DFT results

## Mg4ZnS4Se in R3m
PBEsol results
CBM effective mass: 0.20 m₀

## monoclinic In3GaSe3S in Cm, (100) plane strained biaxially by +2%
r²SCAN+D3(BJ) results
CBM effective mass: 0.12 m₀

## orthorhombic BaSrSn4O6 (barium strontium tin oxide) in Amm2
optB88-vdW results
CBM effective mass: 0.21 m₀

## delafossite copper(I) aluminate in R-3m, -2% uniaxial deformation along [0001]
PBEsol results
CBM effective mass: 0.72 m₀

## C6H4BCl3N2Se in C2/m
HISS results
CBM effective mass: 2.29 m₀

## calcite-type InBO3 in R-3c, +1% uniaxial strain along [1-100]
LDA results
CBM effective mass: 0.46 m₀

## Al4BP5 in I-4m2
PBEsol results
CBM effective mass: 0.37 m₀

## SiGeS4 in I-4, -2% biaxial strain in the (100) plane
MS1 results
CBM effective mass: 0.94 m₀

## tetragonal Pb2SnTiO6 (lead tin titanium oxide) in P4/mmm
r²SCAN results
remark: doubtful
CBM effective mass: 0.77 m₀

## fluorite calcium difluoride, biaxially strained by +3% in the (110) plane, cell otherwise fixed
PBEsol results
CBM effective mass: 0.55 m₀

## monoclinic C3ClN in P21/m
r²SCAN+D3(BJ) results
CBM effective mass: 1.15 m₀

## monoclinic CsNaZnS2 (cesium sodium zinc sulfide) in C2/c, +1.5% uniaxial deformation along [100]
r²SCAN results
CBM effective mass: 0.28 m₀

## orthorhombic Ba2PbBi2 intermetallic in Cmc21
r²SCAN results
CBM effective mass: 0.44 m₀

## triclinic As4TeO7 in P-1
rev-vdW-DF2 results
CBM effective mass: 2.02 m₀

## orthorhombic K2CdGeSe3S in Cmc21
r²SCAN results
CBM effective mass: 0.51 m₀

## C2H9N4O4P in Cc
r²SCAN+D4 results
remark: doubtful
CBM effective mass: 3.36 m₀